DFT results

| compound | case | method | remark | A_iso(⁶⁹Ga) [MHz] | b(⁶⁹Ga) (axial hf term, A∥ = a + 2b) [MHz] |
|---|---|---|---|---|---|
| GaN | Mn_Ga–Fᵢ pair, charge -1, spin 2, about Cs symmetry, nucleus: Ga with 4 N at 1.89 to 1.96 Å, 3.22 Å from the atom with the most spin, mean of 2 alike | PBEsol on HSE06 geometries | the isotropic part lacks core polarization | 13.0 | 0.75 |
| AsGa | point defect W_Ga, charge 0, spin 1/2, about D2d symmetry, nucleus: Ga with 4 As at 2.45 to 2.47 Å, 4.02 Å from the atom with the most spin, mean of 8 alike | DFT-HSE06 | the ground state is unsure; the isotropic part lacks core polarization | 14.2 | 1.38 |